Computed values

| formula | symmetry | functional | result |
|---|---|---|---|
| Li₃Tl₂Pb intermetallic | P-3m1, No. 164 | r²SCAN | atomic volume 21.2 A^3/atom |
| HfTiZn intermetallic | I4mm, No. 107 | PBEsol with the coupling to phonons | electronic specific heat coefficient γ 10.46 mJ/(mol K²) |